First-principles data

adsorbate-free GaP(110), reaction Te (adatom) + P (top layer) → Te (top layer) + P (adatom) (an adatom's exchange into the top layer), 1.25 nm² cell by r2SCAN+rVV10 (remark: not checked against measurements) -> activation barrier 1.08 eV, reverse activation barrier E_a(rev) 0.50 eV